When K2SnBr4 (C2/m) is calculated with LDA, the ΔE_f is -1.58 eV per atom.